Computed values

compound & space group & theory & result \\
\hline
F3 Tl1 Zn1 & Pm-3m & r2SCAN & ρ 7.75 g cm⁻³; energy above the lowest-energy combination of other phases -8 meV atom⁻¹; cohesion energy 3.59 eV per atom \\
NaCu2Si & R-3m & PBE & formation energy -0.05 eV per atom \\
thallium perrhenate & I4$_{1}$/a & a calculation of effective masses (r2SCAN on HSE06+D3's structure, without spin-orbit coupling) & minimum directional electron effective mass 0.99 m_0; electron effective mass in the heaviest direction 10.57 m_0; m*$_{DOS}$,e 4.51 m_0; vertical energy gap from the conduction band edge to the next band up 0.53 eV; minimum energy separation to the next conduction band for states near the CBM 0.37 eV; absolute CBM offset between spin channels 0.00 eV \\
potassium nitrite & Cm & r2SCAN & calculated energy gap 2.98 eV \\